Computed values

Calculations on Al self-diffusion along the Σ5 (001) twist grain boundary in fcc Al with RPBE (remark: the same calculation in r2SCAN missed its lab check) yield a formation energy of the Al vacancy of 0.44 eV and a formation energy of the Al self-interstitial of 0.94 eV.